Simulation summary

r2SCAN predicts that the Ta-O pair (Ta on Nb's site and interstitial O) in Nb (space group Im-3m) (108-site supercell, 2.24 Å apart, sharing 4 host neighbours, O beside 5 Nb) has a d_min(O-Nb) of 2.06 Å.
r2SCAN gives the lithium niobate (10-11) surface (space group R3c) (LiNbO3-type structure, 16.9 Å slab, relaxed in the 1×1 cell, a corrugated cut whose sides interlock by 0.60 Å, with O outermost on both sides, on one of the slab's two faces, for the outermost O atom) (remark: may depend on the slab's thickness; the slab may have begun to change phase, so it may depend on the thickness) a minimum O–Nb separation (smallest of its 2 different values) of 1.71 Å and a d_min(O–Nb), higher of 2 distinct values of 1.788 Å.